Relaxed structures from a DFT study of a Si vacancy near the interface of SiO2 on the polar faces of 4H-SiC (model 3)

They can include metastable forms and reference structures, such as a clean host or a free molecule. Learned potentials proposed many of the starting structures, and made any amorphous part.

A periodic cell (C182H16O124Si237, net moment 2 μB), relaxed in HSE06:
559
Lattice="10.6704 11.089 0 -11.524 11.089 0 -0.2774 0.1456 26.3739" pbc="T T T"
C 4.129 4.508 0.608
C 3.271 7.501 0.599
C 3.674 15.57 0.625
C 2.849 18.554 0.588
C 0.035 0.054 0.744
C 1.956 2.184 0.743
C -0.97 3.016 0.735
C -5.592 9.628 0.686
C 5.505 9.663 0.686
C -3.499 11.867 0.683
C 7.608 11.886 0.664
C -6.496 12.612 0.701
C 4.594 12.613 0.727
C -1.396 14.095 0.742
C 6.686 14.842 0.714
C -4.384 14.853 0.673
C 1.156 5.223 0.751
C -1.804 5.965 0.791
C -4.793 6.697 0.786
C 6.316 6.719 0.763
C 0.333 8.17 0.806
C -2.582 8.965 0.815
C 8.513 8.973 0.826
C -8.687 10.407 0.824
C 2.403 10.413 0.844
C -0.395 11.14 0.761
C 1.526 13.269 0.771
C 0.722 16.304 0.76
C -2.228 17.053 0.804
C -0.093 19.257 0.796
Si -7.809 13.845 1.229
Si 0.727 3.499 1.34
Si -2.258 4.24 1.328
Si 2.867 5.749 1.268
Si -6.091 7.927 1.316
Si 5.013 7.952 1.301
Si -6.911 10.878 1.278
Si 4.179 10.887 1.301
Si -1.758 12.347 1.285
Si 9.345 12.356 1.278
Si -4.789 13.114 1.311
Si 6.303 13.108 1.332
Si 3.28 13.833 1.267
Si -2.674 15.328 1.328
Si -5.669 16.076 1.302
Si 5.404 16.063 1.329
Si 2.432 16.82 1.282
Si -0.107 6.454 1.375
Si -3.074 7.195 1.359
Si 2.025 8.663 1.39
Si -0.871 9.441 1.418
Si -3.922 10.169 1.368
Si 7.179 10.188 1.362
Si 0.296 14.582 1.355
Si -0.533 17.542 1.378
Si -3.493 18.292 1.361
Si 1.605 19.74 1.367
Si -1.293 20.533 1.41
Si -9.897 11.631 1.615
Si 1.191 11.631 1.637
C 0.748 3.496 3.23
C -2.244 4.234 3.221
C 2.886 5.731 3.178
C -3.08 7.209 3.242
C -6.088 7.934 3.211
C 5.012 7.943 3.197
C -3.928 10.152 3.241
C 7.17 10.162 3.237
C -6.926 10.882 3.193
C 4.166 10.884 3.211
C -1.794 12.359 3.207
C 9.305 12.363 3.2
C -4.794 13.107 3.197
C 6.301 13.103 3.215
C -7.799 13.85 3.157
C 3.295 13.845 3.186
C 0.322 14.583 3.243
C -2.666 15.322 3.219
C -5.66 16.069 3.191
C 5.426 16.063 3.214
C 2.459 16.815 3.191
C -3.504 18.302 3.239
C -0.098 6.455 3.257
C 2.039 8.664 3.272
C -0.92 9.42 3.293
C -0.521 17.546 3.258
C 1.619 19.751 3.256
C -1.342 20.513 3.284
C -9.906 11.629 3.406
C 1.187 11.627 3.425
Si 2.461 4 3.822
Si -3.523 5.47 3.846
Si 4.587 6.215 3.826
Si 6.726 8.431 3.846
Si -5.219 11.381 3.842
Si -3.082 13.594 3.837
Si 8.014 13.594 3.841
Si -6.083 14.343 3.811
Si 5.01 14.339 3.835
Si 2.033 15.087 3.841
Si -3.943 16.561 3.837
Si 4.156 17.3 3.847
Si 0.314 1.79 3.902
Si -0.532 4.732 3.863
Si 1.61 6.94 3.874
Si -1.371 7.69 3.888
Si -4.373 8.425 3.856
Si -7.351 9.165 3.863
Si 3.743 9.165 3.867
Si -2.217 10.646 3.878
Si 8.883 10.649 3.869
Si 5.876 11.381 3.855
Si -8.175 12.134 3.876
Si 2.917 12.133 3.899
Si -0.116 12.878 3.914
Si -0.956 15.823 3.865
Si 1.187 18.031 3.875
Si -1.793 18.784 3.88
Si 0.347 20.971 3.94
Si 0.767 9.882 3.955
C 2.467 3.995 5.724
C -3.517 5.471 5.74
C 4.591 6.212 5.722
C -4.37 8.422 5.75
C 6.727 8.425 5.736
C -5.215 11.377 5.736
C 5.879 11.379 5.746
C -3.078 13.597 5.732
C 8.015 13.597 5.737
C -6.073 14.342 5.707
C 5.021 14.341 5.732
C 2.042 15.088 5.741
C -3.937 16.561 5.728
C 4.167 17.302 5.742
C 0.326 1.781 5.78
C -0.522 4.734 5.755
C 1.612 6.945 5.765
C -1.373 7.688 5.778
C -7.35 9.169 5.757
C 3.742 9.168 5.758
C 0.764 9.896 5.824
C -2.223 10.641 5.769
C 8.874 10.641 5.758
C -8.187 12.129 5.761
C 2.907 12.131 5.78
C -0.1 12.873 5.791
C -0.943 15.827 5.755
C 1.194 18.038 5.766
C -1.795 18.782 5.768
C 0.343 20.984 5.812
Si -4.791 13.107 6.339
Si -5.648 16.069 6.335
Si 0.762 3.508 6.377
Si -2.231 4.24 6.358
Si 2.89 5.714 6.369
Si -0.091 6.456 6.396
Si -3.083 7.193 6.378
Si -6.076 7.933 6.38
Si 5.021 7.931 6.363
Si 2.043 8.663 6.41
Si -0.948 9.407 6.42
Si -3.935 10.143 6.374
Si 7.163 10.143 6.366
Si -6.917 10.89 6.377
Si 4.176 10.888 6.386
Si -9.904 11.636 6.393
Si 1.19 11.637 6.409
Si -1.804 12.368 6.383
Si 9.291 12.365 6.375
Si 6.303 13.108 6.357
Si -7.772 13.858 6.352
Si 3.321 13.859 6.377
Si 0.339 14.6 6.387
Si -2.651 15.329 6.351
Si 5.446 16.068 6.363
Si 2.468 16.808 6.384
Si -0.512 17.552 6.388
Si -3.507 18.286 6.359
Si 1.624 19.756 6.411
Si -1.372 20.501 6.407
C -2.222 4.245 8.235
C 5.02 7.926 8.246
C 9.293 12.357 8.246
C -4.787 13.104 8.219
C 6.303 13.106 8.24
C -7.773 13.857 8.227
C -2.635 15.334 8.23
C -5.643 16.071 8.215
C -3.496 18.289 8.239
C 0.765 3.5 8.265
C 2.887 5.714 8.259
C -0.083 6.46 8.29
C -3.073 7.194 8.264
C -6.076 7.932 8.27
C -9.048 8.674 8.3
C 2.038 8.665 8.296
C -0.942 9.409 8.31
C -3.931 10.134 8.261
C 7.165 10.133 8.251
C -6.923 10.889 8.258
C 4.169 10.885 8.265
C -9.907 11.635 8.284
C 1.189 11.636 8.299
C -1.795 12.363 8.255
C 3.317 13.859 8.256
C 0.349 14.599 8.273
C 5.448 16.07 8.251
C 2.469 16.812 8.273
C -0.502 17.563 8.276
C -1.367 20.506 8.297
Si -4.35 14.839 8.819
Si -5.2 17.798 8.85
Si -0.098 0.056 8.921
Si -0.96 2.992 8.854
Si -3.926 3.75 8.855
Si 4.174 4.486 8.857
Si 1.185 5.22 8.917
Si -1.79 5.965 8.899
Si -4.779 6.71 8.882
Si 3.316 7.433 8.905
Si -2.645 8.908 8.928
Si 5.454 9.65 8.874
Si -5.644 9.659 8.892
Si -8.626 10.401 8.914
Si 2.464 10.389 8.917
Si -0.523 11.139 8.928
Si -3.501 11.866 8.856
Si 7.588 11.862 8.857
Si -6.501 12.622 8.854
Si 4.585 12.619 8.872
Si -9.464 13.362 8.888
Si 1.626 13.365 8.919
Si -1.362 14.087 8.868
Si 3.738 15.576 8.898
Si 0.768 16.325 8.913
Si -2.209 17.067 8.871
Si 2.891 18.527 8.93
Si -0.083 19.284 8.943
Si -3.069 20.001 8.91
Si 0.338 8.178 8.957
C -0.963 2.971 10.716
C -3.909 3.754 10.728
C 7.577 11.845 10.728
C -3.501 11.856 10.725
C -6.501 12.628 10.731
C -1.353 14.077 10.743
C -4.334 14.844 10.679
C -7.342 15.584 10.734
C -5.184 17.807 10.723
C 1.18 5.195 10.836
C -1.771 5.966 10.791
C -4.769 6.72 10.76
C 3.312 7.426 10.801
C -2.633 8.899 10.84
C 5.451 9.641 10.754
C -5.649 9.662 10.781
C -8.627 10.413 10.812
C 2.46 10.383 10.81
C -0.525 11.146 10.831
C -11.627 11.157 10.832
C 4.574 12.616 10.752
C -9.444 13.368 10.784
C 1.633 13.369 10.823
C 3.735 15.579 10.79
C 0.767 16.33 10.81
C -2.185 17.076 10.753
C 2.883 18.528 10.841
C -3.055 19.993 10.819
C 0.344 8.176 10.881
C -0.074 19.304 10.861
Si 0.735 3.441 11.326
Si -5.205 4.988 11.321
Si -4.777 13.114 11.264
Si 6.302 13.103 11.279
Si -2.617 15.337 11.29
Si -5.617 16.078 11.277
Si -2.178 4.234 11.369
Si 2.902 5.689 11.419
Si -6.064 7.931 11.4
Si 5.036 7.91 11.364
Si -3.93 10.143 11.388
Si 7.159 10.126 11.374
Si -6.917 10.918 11.4
Si 4.176 10.879 11.377
Si 1.193 11.636 11.429
Si -9.904 11.661 11.419
Si -1.837 12.379 11.416
Si 9.235 12.368 11.42
Si -7.729 13.887 11.412
Si 0.332 14.601 11.404
Si -3.482 18.25 11.421
Si -0.081 6.437 11.499
Si -3.061 7.154 11.456
Si -9.034 8.71 11.497
Si 2.06 8.664 11.493
Si -0.934 9.431 11.508
Si 3.345 13.865 11.465
Si 2.46 16.796 11.481
Si -0.494 17.571 11.455
Si -1.366 20.529 11.499
O 0.521 3.208 12.943
C -5.22 5.001 13.136
C -4.767 13.104 13.072
C 6.286 13.08 13.086
C -2.572 15.355 13.108
C -5.6 16.098 13.091
C -2.113 4.236 13.218
C 5.049 7.882 13.233
C 7.139 10.096 13.249
C 2.967 5.579 13.34
C -6.066 7.92 13.274
C -3.949 10.129 13.262
C 4.19 10.868 13.254
C -6.919 10.978 13.297
C -9.915 11.733 13.3
C 1.201 11.659 13.309
C -1.886 12.399 13.339
C 0.311 14.607 13.282
C -3.467 18.209 13.348
C -0.047 6.458 13.416
C -3.052 7.111 13.382
C 2.102 8.647 13.438
C -9.008 8.764 13.442
C -0.924 9.476 13.449
C 9.159 12.366 13.362
C 3.378 13.872 13.437
C -7.694 14.048 13.393
C 2.453 16.784 13.441
C -0.462 17.59 13.372
C -1.362 20.563 13.451
C 2.975 4.125 13.64
Si 0.208 1.814 13.814
Si 4.689 6.143 13.82
Si 6.75 8.341 13.831
Si -4.341 8.369 13.842
Si 5.893 11.407 13.752
Si -5.185 11.46 13.772
Si -0.159 12.88 13.828
Si -3.199 13.76 13.836
Si -3.535 5.257 13.928
Si -6.45 6.165 13.866
Si 3.862 9.139 13.938
Si 2.946 12.109 13.898
Si -8.19 12.262 13.916
Si 7.841 13.731 13.875
Si -5.799 14.426 13.865
Si 5.219 14.39 13.878
Si -0.973 15.858 13.873
Si -3.932 16.372 13.854
Si 1.675 6.882 14.048
Si -1.361 7.721 14.026
Si -7.236 9.225 13.977
Si -10.3 10.047 14.036
Si 8.765 10.643 13.985
Si -2.302 10.678 13.987
Si 1.983 15.01 14.034
Si 1.238 18.114 14.039
Si -1.784 18.786 13.995
Si 0.831 9.965 14.055
Si -0.67 4.917 14.247
C -4.301 14.847 15.08
C 6.699 14.793 15.109
O 0.531 4.186 15.189
O 4.817 5.925 15.435
O 5.997 11.593 15.368
O -5.053 11.687 15.385
O -0.307 12.955 15.438
O -6.25 5.974 15.479
H -1.358 7.843 15.494
O 6.679 8.2 15.455
O -4.375 8.28 15.465
O 3.009 11.937 15.52
O -8.203 12.119 15.547
O -1.272 15.93 15.502
H -1.805 18.764 15.477
O -1.528 5.43 15.612
O 4.215 9.12 15.565
O -6.852 9.197 15.607
O -2.621 10.715 15.622
O 8.446 10.659 15.624
O 1.653 7.033 15.693
O 1.042 10.231 15.697
O -10.211 10.405 15.667
O 1.649 14.725 15.665
O 1.331 18.324 15.679
Si 0.237 2.734 15.972
H -4.309 14.84 16.164
H 6.691 14.783 16.192
Si -3.965 11.137 16.446
Si 7.077 11.05 16.434
Si 5.513 8.69 16.472
Si -5.523 8.778 16.485
Si -9.387 11.562 16.501
Si 0.614 13.733 16.505
Si 1.994 11.25 16.571
O 1.235 1.801 16.86
O -0.882 3.317 17.043
Si 4.613 5.996 17.025
Si -0.976 4.964 17.076
Si -6.383 6.087 17.073
Si -0.983 15.974 17.09
Si 1.704 6.518 17.23
Si 1.423 17.897 17.238
O 6.281 9.887 17.257
O -4.773 9.982 17.268
O 1.297 12.526 17.318
O 3.084 5.716 17.424
O 7.419 12.255 17.427
O 0.47 5.541 17.52
O 5.098 7.487 17.472
O -5.857 7.565 17.498
O -3.604 12.316 17.471
O -0.393 14.521 17.494
O 0.18 16.968 17.511
O 2.756 17.052 17.514
O 2.767 10.531 17.78
O -8.768 10.948 17.846
O -6.083 15.921 17.755
O 5.07 15.965 17.779
O -2.193 16.568 17.993
O -1.936 5.619 18.201
O 1.703 7.646 18.397
O 1.338 19.01 18.413
Si 7.159 12.743 18.919
Si -3.955 12.793 18.953
O -4.556 14.288 18.991
O 6.632 14.272 18.978
Si -5.879 15.194 19.177
Si 5.325 15.208 19.18
Si 2.635 10.53 19.391
Si -8.701 10.663 19.434
Si -1.934 17.345 19.418
O -1.075 18.737 19.402
O -0.633 7.73 19.485
Si -1.559 6.396 19.581
O -7.145 14.282 19.62
O 4.072 14.282 19.624
Si 0.909 8.195 19.707
O -5.037 11.815 19.669
O 6.065 11.799 19.664
O 8.568 12.589 19.701
Si 0.408 19.328 19.72
O -7.39 9.745 19.799
O 1.222 9.793 19.756
O -2.576 12.758 19.801
O 3.883 9.616 19.888
O -10.053 9.852 19.872
O 2.682 12.023 20.043
O -3.394 17.723 19.971
O -2.972 6.893 20.162
O -8.623 12.105 20.179
O -5.072 5.257 20.29
O -5.63 16.327 20.296
O -1.141 16.261 20.339
O -0.772 5.318 20.509
O -5.383 7.909 20.455
O 5.895 7.876 20.566
Si 3.436 13.285 20.744
Si -4.428 6.648 20.799
Si -7.769 13.341 20.793
Si -4.781 17.609 20.778
Si -6.463 9.024 20.936
Si 4.803 8.967 21.047
O 1.368 7.653 21.174
O 0.835 18.701 21.167
Si -5.315 11.748 21.273
Si 5.863 11.735 21.28
Si 8.691 12.665 21.302
Si -2.533 12.832 21.408
O -1.377 2.998 21.673
O -5.637 10.216 21.674
O 5.608 10.203 21.737
O -6.556 12.704 21.657
O 4.611 12.668 21.676
O 2.493 14.162 21.716
O -8.684 14.229 21.779
Si -1.188 15.61 21.813
Si -0.788 4.467 21.875
O 9.651 11.54 21.936
O 7.203 12.385 21.919
O -2.169 14.329 21.855
O -7.429 8.239 21.954
O -1.45 11.814 22.028
O -3.986 12.356 21.975
O 2.831 5.771 22.126
O 3.808 8.215 22.062
O 2.342 16.813 22.07
Si 2.477 7.342 22.311
O -4.426 17.356 22.341
Si 1.979 18.384 22.274
O -4.173 6.458 22.39
O 0.254 15.229 22.397
O 0.66 4.364 22.565
Si 1.853 15.356 22.592
Si 2.272 4.357 22.67
O -1.851 16.718 22.771
O -1.812 5.188 22.863
O -2.367 9.701 23.286
O -2.676 20.569 23.29
Si -3.04 6.007 23.441
Si 9.501 10.955 23.425
Si -3.285 17.005 23.418
Si -1.621 11.124 23.469
O 2.018 7.657 23.87
O 1.605 18.657 23.864
O -2.356 7.292 24.129
O -11.233 11.06 24.108
O -0.148 11.085 24.128
O 2.723 4.246 24.235
O 2.236 15.276 24.179
Si -2.989 8.727 24.415
O 8.533 11.788 24.4
O -3.657 15.815 24.421
O -3.048 18.261 24.381
O 6.44 8.759 24.502
O -2.523 11.986 24.488
Si -3.479 19.785 24.451
O -3.679 5.171 24.64
O -4.585 8.554 24.582
O -6.208 15.341 24.604
O -7.084 9.026 24.679
O 3.943 9.173 24.711
O -5.101 11.017 24.667
O 5.867 11.238 24.71
O -4.568 13.443 24.703
O 6.921 13.634 24.675
O 4.751 14.994 24.682
O 4.076 6.467 24.778
O 3.662 17.415 24.764
Si -7.903 7.667 25.048
Si 3.935 4.883 25.122
Si 3.163 7.785 25.066
Si 3.45 15.838 25.121
Si -5.679 9.604 25.213
Si 5.359 9.766 25.203
Si -3.968 12.058 25.21
Si 7.165 12.127 25.18
Si -4.766 14.942 25.191
Si 6.265 14.971 25.249
Si -10.705 11.489 25.563
Si 0.389 11.495 25.585
O 1.361 1.97 25.718
O 0.942 13.058 25.744
O -2.492 9.361 25.808
O 8.577 9.354 25.815
O -9.356 10.557 25.79
O 1.73 10.553 25.81
H -1.216 3.187 26.012
H 0.824 5.362 26.027
H 6.061 6.873 26.042
H -6.761 12.739 25.977
H 4.317 12.745 26.004
H -1.634 14.266 26.019
H 0.394 16.44 26.037
H -2.051 6.131 26.074
H -5.048 6.83 26.067
H 0.058 8.331 26.084
H -2.476 17.219 26.089
H -0.374 19.411 26.074
